Simulation summary

Q: What does r²SCAN give for Zn2In2O5 [R3m]?
A: The density is 6.30 g/cm³, the energy above competing phases is 93 meV/atom and the cohesive energy is 4.08 eV/atom.

Task: estimate the r2SCAN+rVV10 result for rhombohedral MnAl$_{15}$Sb$_{12}$As$_4$ [R3m].
Answer: density 4.19 g/cm³, energy above competing phases 57 meV/atom, cohesive energy 3.57 eV/atom and states at Fermi level 0.13 per eV per atom

Q: What does r²SCAN give for tetragonal NiSbO$_4$ [I4$_1$md]?
A: The density is 6.44 g/cm³, the energy above competing phases is 30 meV/atom, the cohesive energy is 4.43 eV/atom and the states at Fermi level is 0.07 per eV per atom.

Q: What does r²SCAN give for tetragonal MnCo$_2$Ga$_3$ [P4/mmm] (no spin)?
A: The density is 9.04 g/cm³, the cohesive energy is 3.52 eV/atom and the states at Fermi level is 1.045 per eV per atom.

Q: What does r²SCAN give for trigonal Ba$_7$SrTa$_{32}$O$_{88}$ [P312]?
A: The density is 7.98 g/cm³, the energy above competing phases is 11 meV/atom and the cohesive energy is 7.26 eV/atom.

Q: What does r²SCAN give for V3Sn [Cmcm]?
A: The density is 7.27 g/cm³, the energy above competing phases is 13 meV/atom, the cohesive energy is 4.40 eV/atom and the states at Fermi level is 0.77 per eV per atom.

Task: estimate the r2SCAN+rVV10 result for Sr3EuO4 [Cmmm].
Answer: density 5.94 g/cm³, energy above competing phases 18 meV/atom, cohesive energy 5.50 eV/atom and states at Fermi level 0.21 per eV per atom

Q: What does r2SCAN+U give for monoclinic CaLaMnFeO$_6$ [Pc]?
A: The density is 5.66 g/cm³ and the energy above competing phases is -16 meV/atom.

Task: estimate the r2SCAN+rVV10 result for rhombohedral Ca$_2$PI [R$\bar{3}$m].
Answer: density 3.38 g/cm³, energy above competing phases -67 meV/atom and cohesive energy 4.00 eV/atom

Task: estimate the r²SCAN result for cubic TiO$_2$ (titanium dioxide) [Fd$\bar{3}$m].
Answer: density 1.83 g/cm³, energy above competing phases 137 meV/atom and cohesive energy 6.64 eV/atom
When TiO2 (phase not stated) is measured, the density is 4.26 g/cm³ and the cohesive energy is 456 kcal/mol, or 6.59 eV per atom (total bonding energy per mole of formula units).

Task: estimate the r²SCAN result for α-gallium oxide [R$\bar{3}$c].
Answer: density 6.42 g/cm³, energy above competing phases 16 meV/atom and cohesive energy 4.87 eV/atom
Measurements on Ga2O3 (R-3c) find a density of 6.4762 g/cm³ (α (corundum type), 297 K, X-ray density). Measurements on Ga2O3 (C2/m) find a cohesive energy of 4.94 eV per atom (heats of formation).

Q: What does r2SCAN+rVV10 give for monoclinic Cu$_2$CdSnTeSe$_3$ [Cm]?
A: The density is 5.88 g/cm³, the energy above competing phases is 21 meV/atom, the cohesive energy is 3.34 eV/atom and the states at Fermi level is 0.00 per eV per atom.